Within a mean-field microkinetic model on optB88-vdW//rev-vdW-DF2 (worse than guessing on published processes), thermal ALD of TiSi2 on Si-terminated C54-TiSi2(111) using a TiCl4/Si2Cl6/H2 pulse sequence (doses: 10 Pa for 2 s then 100 Pa for 10 s then 100 Pa for 10 s, with 5 s purges) (remark: this model missed its lab check; saturation is unsure, as dense layers rebuild the surface; no growth of TiSi2, with solid TiCl3 favoured; that may be false, as this functional puts deposition too far uphill) is found to have a net Si atom uptake per ALD cycle at 100 °C of 0.00 atoms/nm² and a net Ti atom uptake per ALD cycle at 100 °C of 0.00 atoms/nm².